Computed values

- Hf4CAs4 (I4/mmm): SCAN (remark: doubtful) average DOS within approximately ±0.2 eV of the Fermi level 0.107 states/eV per atom
- OsNbO4 (Cmmm), +1% [100] uniaxial strain: r²SCAN average DOS within approximately ±0.2 eV of the Fermi level 0.485 states/eV per atom, energy relative to the unstrained structure 1.304 meV per atom, uniaxial stress σ (positive in tension) 3.886 GPa
- SnIn3 (Cmmm), +1.5% biaxial strain parallel to (010): LDA average DOS within approximately ±0.2 eV of the Fermi level 0.453 states/eV per atom, energy relative to the unstrained structure 3.062 meV per atom, half-trace of the in-plane stress tensor (compression negative) 1.208 GPa
- FeCd2ClBr5 (P3m1), -0.75% biaxial strain parallel to (0001): LDA average DOS within approximately ±0.2 eV of the Fermi level 0.596 states/eV per atom, spin polarization near the Fermi level -100 %, largest atomic spin magnetic moment 3.352 μB
- Al2Zr4CN (P-3m1): PBEsol average DOS within approximately ±0.2 eV of the Fermi level 0.378 states/eV per atom
- B2 AlCo (Pm-3m): optB88-vdW (remark: doubtful: the average over energy may be far from the value at the Fermi level itself, and can even change the other way) average DOS within approximately ±0.2 eV of the Fermi level 0.533 states/eV per atom
- B2 RuSc (Pm-3m), +0.75% biaxial strain parallel to (001): PBE average DOS within approximately ±0.2 eV of the Fermi level 0.978 states/eV per atom, average band velocity magnitude at EF 4.911 10⁵ m/s, energy relative to the unstrained structure 1.363 meV per atom, half-trace of the in-plane stress tensor (compression negative) 1.937 GPa
- Zn4Pd2AuPt (Pmmm): revPBE average DOS within approximately ±0.2 eV of the Fermi level 0.265 states/eV per atom
- LiY2Al (Fm-3m): LDA (VWN) average DOS within approximately ±0.2 eV of the Fermi level 0.878 states/eV per atom, average band velocity magnitude at EF 2.297 10⁵ m/s
- copper indium oxide (P4mm): revPBE+D3(BJ) average DOS within approximately ±0.2 eV of the Fermi level 0.306 states/eV per atom, average band velocity magnitude at EF 5.465 10⁵ m/s
- niobium(IV) telluride (P63/mmc): PBE+D3(BJ) average DOS within approximately ±0.2 eV of the Fermi level 0.813 states/eV per atom
- body-centered cubic columbium: PBEsol average DOS within approximately ±0.2 eV of the Fermi level 1.466 states/eV per atom, average band velocity magnitude at EF 5.782 10⁵ m/s, Voigt–Reuss–Hill shear modulus 30.44 GPa, Hill Young's modulus EH 86.57 GPa, C11 266.4 GPa, C12 143.7 GPa; vs lab value: shear modulus 38 GPa (bcc), Young's modulus 103 GPa, C11 246.5 GPa (bcc, single crystal, 300 K), C12 134 GPa (single crystal, 298 K, adiabatic)
- Sn2Cu2AuNi3 (Pm), +2.4% biaxial strain parallel to (001): revPBE average DOS within approximately ±0.2 eV of the Fermi level 0.607 states/eV per atom, energy relative to the unstrained structure 7.647 meV per atom, half-trace of the in-plane stress tensor (compression negative) 3.183 GPa
- MoTi3Si4 (Pmmm), -1.5% biaxial strain parallel to (010): PBEsol average DOS within approximately ±0.2 eV of the Fermi level 0.608 states/eV per atom, half-trace of the in-plane stress tensor (compression negative) -4.830 GPa
- molybdenum monocarbide (F-43m): LDA average DOS within approximately ±0.2 eV of the Fermi level 0.575 states/eV per atom, average band velocity magnitude at EF 3.933 10⁵ m/s
- Sn2Au (Fm-3m): PW91+SOC average DOS within approximately ±0.2 eV of the Fermi level 0.514 states/eV per atom
- VNBr (Cmmm), at the lattice parameters of TaNBr: PBE average DOS within approximately ±0.2 eV of the Fermi level 0.472 states/eV per atom, spin polarization near the Fermi level 67.03 %, largest atomic spin magnetic moment 1.259 μB
- ScGe2BiSe5 (P3m1): PBE average DOS within approximately ±0.2 eV of the Fermi level 0.214 states/eV per atom
- SnCdO2 (P4/nmm), at p = 3 GPa: PBE average DOS within approximately ±0.2 eV of the Fermi level 0.198 states/eV per atom
- Ge3C (C2/m): PBE average DOS within approximately ±0.2 eV of the Fermi level 0.073 states/eV per atom
- ZnPt (P63/mmc), at the lattice parameters of PtSn: PBE (remark: doubtful) average DOS within approximately ±0.2 eV of the Fermi level 0.345 states/eV per atom
- Sn8AuSb (C222), -1.5% biaxial strain parallel to (001): PBE average DOS within approximately ±0.2 eV of the Fermi level 0.511 states/eV per atom, energy relative to the unstrained structure 2.485 meV per atom, half-trace of the in-plane stress tensor (compression negative) -0.923 GPa
- MnFe6Ni (P4/mmm): PBEsol average DOS within approximately ±0.2 eV of the Fermi level 1.333 states/eV per atom, spin polarization near the Fermi level 2.61 %, largest atomic spin magnetic moment 2.250 μB
- hcp elemental tantalum (P63/mmc): PBE average DOS within approximately ±0.2 eV of the Fermi level 1.287 states/eV per atom, average band velocity magnitude at EF 4.816 10⁵ m/s